Computed values

Ac2ZnGeO6 (Fm-3m, No. 225) | DFT-r2SCAN | magnetic moment per atom 0.00 μ_B/atom